Computed values

Hf3GaN2 [P63/mmc], neutral B interstitial, 48-atom cell by DFT-PBEsol -> density of states within about 0.4 eV of the Fermi energy 0.301 states/eV per atom
HfMo₃Se₂Te₆ [P3m1], Bi-on-Te substitution (site 5 of 6), 1 in 24 by r²SCAN+rVV10 -> density of states within about 0.4 eV of the Fermi energy 0.296 states/eV per atom
Zr₂NiPdBi₂ [Pmm2] by r²SCAN+D3(BJ) -> density of states within about 0.4 eV of the Fermi energy 0.648 states/eV per atom, enthalpy of mixing ΔH_mix from the Pmma end members ZrNiBi and ZrPdBi 16.93 meV/atom
NiCuSn₂ [Pmma] by vdW-DF2 -> density of states within about 0.4 eV of the Fermi energy 0.485 states/eV per atom
Cr2B [I4/mcm], Mn substituting for Cr, 1 in 16 by r²SCAN+rVV10 -> density of states within about 0.4 eV of the Fermi energy 0.751 states/eV per atom
VNi₂Si₃ [R3m], As-on-Si substitution (site 2 of 3), 1 in 12 by DFT-PBEsol -> density of states within about 0.4 eV of the Fermi energy 0.524 states/eV per atom
Rh₂NiZn₃ [P3̄m1], Ga-on-Zn substitution (next to 1 Ni, 7 Rh and 6 Zn), 1 in 18 by DFT-PBEsol -> density of states within about 0.4 eV of the Fermi energy 0.463 states/eV per atom
BaAg₂Sn₂ [Fmmm] by hybrid DFT (HSE06) -> density of states within about 0.4 eV of the Fermi energy 0.341 states/eV per atom